Crystal	Symmetry	Case	Method	Remark	Result
CsCl-type ScAu	-	Y(Sc) defect, site fraction 1/16	r²SCAN	-	density of states within about 0.4 eV of the Fermi energy 0.700 states/eV per atom
Pd3 S1	Cmcm	Te(S) defect, 12.5% Te doping	r²SCAN	-	density of states within about 0.4 eV of the Fermi energy 0.492 states/eV per atom
Mg3Ga	Pmmn	Al substituting for Ga, 1 in 8	LDA	doubtful	density of states within about 0.4 eV of the Fermi energy 0.389 states/eV per atom
Co7 Ge6 Ti4	Im-3m	-	AM05	-	density of states within about 0.4 eV of the Fermi energy 0.771 states/eV per atom
Ga2 In2 Ir1 Sr1	Pmma	neutral Va(Ir) defect, 24 atoms per supercell	BLYP	-	density of states within about 0.4 eV of the Fermi energy 0.340 states/eV per atom
Cu3 Pt4	R3	Au(Pt) defect (site 1 of 2), site fraction 1/16	WC	-	density of states within about 0.4 eV of the Fermi energy 0.790 states/eV per atom
Ga5 Ir1 Zr3	P31m	Sn(Ga) defect (12-fold site), site fraction 1/15	BEEF-vdW	-	density of states within about 0.4 eV of the Fermi energy 0.498 states/eV per atom
Al4 Ga3 Sr2 Zn1	P-4m2	neutral Va(Sr) defect, 40 atoms per supercell	GGA-PBEsol	-	density of states within about 0.4 eV of the Fermi energy 0.291 states/eV per atom
LiVO2	I41/amd	neutral Li interstitial, 32-atom cell	HSE06	doubtful: the run may have ended in a false, metastable or unconverged electronic or spin state	density of states within about 0.4 eV of the Fermi energy 0.058 states/eV per atom; total magnetic moment per cell 0.000 μ_B; max. atomic spin moment ms 1.679 μ_B
Ir1 Mo1 V2	Fm-3m	Zr(V) defect, site fraction 1/16	r²SCAN+SOC	-	density of states within about 0.4 eV of the Fermi energy 1.039 states/eV per atom
PtPd2Ni5	Pmm2	neutral Pd-on-Ni antisite (site 5 of 5), 32-atom cell	r²SCAN	-	density of states within about 0.4 eV of the Fermi energy 1.054 states/eV per atom; degree of spin polarisation around EF -68.90 %; total magnetic moment per cell 20.33 μ_B; max. atomic spin moment ms 0.940 μ_B
Ag1 Au1 In1 Pd1	P42/mmc	neutral Au(In) defect, 32 atoms per supercell	HSE06	-	density of states within about 0.4 eV of the Fermi energy 0.283 states/eV per atom
Al2 Ga3 Y1	P-3m1	neutral Va(Ga) defect (14-fold site), 36 atoms per supercell	HISS	-	density of states within about 0.4 eV of the Fermi energy 0.281 states/eV per atom
Pt1 Rh1 V6	Pm-3	Ir(Rh) defect, site fraction 1/4	r²SCAN+SOC	-	density of states within about 0.4 eV of the Fermi energy 1.009 states/eV per atom
Cu1 Pt5	P4/mmm	neutral Va(Cu) defect, 24 atoms per supercell	HSE06	-	density of states within about 0.4 eV of the Fermi energy 1.006 states/eV per atom
P2 Ru2 Sr1	I4/mmm	neutral B(i) defect, 25 atoms per supercell	HSE06	-	density of states within about 0.4 eV of the Fermi energy 0.235 states/eV per atom